Crystal & System & Method & Remark & log10(k [s⁻¹]) of the activated step at 25 °C & log10(k [s⁻¹]) of the activated step at 250 °C & log10(k [s⁻¹]) of the activated step at 600 °C \\
\hline
Si(100)-(2×1) passivated with one Cl per dimer atom (two per dimer) & etch step (*Si)SiCl3 + *Si-Cl → *Si-*Si + SiCl4(g) (SiCl4 leaving, with a neighbour's Cl; once the site has reacted with 2 Cl2), 1.18 nm² cell & transition-state theory on r²SCAN+rVV10 & this method missed its lab check on barriers; includes the strain of a crowded layer & 6.7 & 9.7 & 11.3 \\